Q: What does HSE06+D3 give for As2NiS4 [P21/c, monoclinic]?
A: The total magnetic moment per atom is 0.0 μB/atom.

Task: estimate the AMSET without the carriers' screening of phonons (r²SCAN's bands fitted to HSE06's, with spin-orbit coupling) result for Ag2MgGeTe4 [Pc].
Answer: AMSET-calculated mobility at 900 K for an electron concentration of 10¹⁹ cm⁻³ 15 cm²/(V s)